First-principles data

At the DFT-HSE06 level, YPd4Zn8 in C2/m shows a density of states within about 0.4 eV of the Fermi level of 0.365 states/eV per atom. According to r²SCAN+rVV10, B substituting for C in La6In2CO in Fm-3m (1 in 4) has a density of states within about 0.4 eV of the Fermi level of 0.529 states/eV per atom. At the DFT-r2SCAN level, a neutral Zr vacancy (site 3 of 3) in Hf3Zr3C2N4 in P3m1 (36-atom cell) shows a density of states within about 0.4 eV of the Fermi level of 0.224 states/eV per atom. According to optB88-vdW, TiPd2 in I4/mmm has a density of states within about 0.4 eV of the Fermi level of 0.650 states/eV per atom. According to v2-sregTM, Al₃Cu₂ in P-3m1 has a density of states within about 0.4 eV of the Fermi level of 0.259 states/eV per atom. According to r²SCAN+SOC, Ge_In (next to 3 S and 3 Se) in In₄Se₃S₂ in C2/m (1 in every 12 substituted) has a density of states within about 0.4 eV of the Fermi level of 0.217 states/eV per atom. At the DFT-HSE06 level, Rh₄TiCa₂As₃ in P-4m2 shows a density of states within about 0.4 eV of the Fermi level of 0.426 states/eV per atom. According to DFT (LDA), Hg_Au in In₂Au in Fm-3m (1 in every 8 substituted) has a density of states within about 0.4 eV of the Fermi level of 0.314 states/eV per atom.